Computed values

[DFT-r2SCAN] Sr₂Pt₆SiB in R-3m: Im ε_inter at ħω = 0.5 eV = 35, Im ε_inter at ħω = 0.75 eV = 35, Im ε_inter at ħω = 1 eV = 31, Im ε_inter at ħω = 1.25 eV = 32, Im ε_inter at ħω = 1.5 eV = 32, Im ε_inter at ħω = 2 eV = 18
[DFT-r2SCAN] La₂MgIr₃Sn₄ in P-4m2: Im ε_inter at ħω = 0.5 eV = 56, Im ε_inter at ħω = 0.75 eV = 45, Im ε_inter at ħω = 1 eV = 29, Im ε_inter at ħω = 1.25 eV = 23, Im ε_inter at ħω = 1.5 eV = 15, Im ε_inter at ħω = 2 eV = 12
[DFT-r2SCAN] Cr2Ni9Sb in P4/mmm: Im ε_inter at ħω = 0.5 eV = 94, Im ε_inter at ħω = 0.75 eV = 56, Im ε_inter at ħω = 1 eV = 44, Im ε_inter at ħω = 1.25 eV = 40, Im ε_inter at ħω = 1.5 eV = 46, Im ε_inter at ħω = 2 eV = 27
[DFT-r2SCAN] Zr₄CO in Pnc2: Im ε_inter at ħω = 0.5 eV = 57, Im ε_inter at ħω = 0.75 eV = 42, Im ε_inter at ħω = 1 eV = 29, Im ε_inter at ħω = 1.25 eV = 24, Im ε_inter at ħω = 1.5 eV = 19, Im ε_inter at ħω = 2 eV = 15